{"formula": "Sn4S2TeSe", "sg": "Pm", "xc": "r²SCAN+rVV10", "formation energy [eV/atom]": -0.5}
{"formula": "LaNiSb", "sg": "P63/mmc", "xc": "r2SCAN meta-GGA", "resistivity times mean free path, ρλ (along c) [10⁻¹⁶ Ω m²]": 82.91}